According to r2SCAN meta-GGA, a Li$_{\mathrm{Cu}}$ center (site 6 of 7) in Cu7 Pt5 (P3m1, #156) (with 4.76% lithium) has a lattice parameter along the a axis of 2.689 angstrom, a lattice parameter c of 25.52 angstrom, a ⟨d$_{NN}$⟩ (dopant site, 12-fold coordination) of 2.660 angstrom and a per-atom volume change ΔV/V$_{0}$ of -0.087 %.
According to B3LYP, a neutral O vacancy (site 3 of 3) in Sr3La4O9 (R3) (32-atom cell) has a calculated max. energy gap near E$_{F}$ of 3.014 eV and a calculated HOMO-LUMO energy gap ΔE$_{HL}$ of 0.977 eV.